DFT results

When the P21/c monoclinic phase of ZrO$_{2}$ with Co dopants at 3.12% of cation sites and charge-neutralizing O vacancies at 1.56% of sites (zero pressure, one Zr$_{31}$CoO$_{63}$ SQS) is calculated with hybrid DFT (HSE06) (remark: not checked against measurements), the smallest of the three pseudocubic lattice parameters is 5.153 Å, the intermediate edge length of the pseudocubic cell is 5.190 Å and the longest pseudocubic axis is 5.320 Å.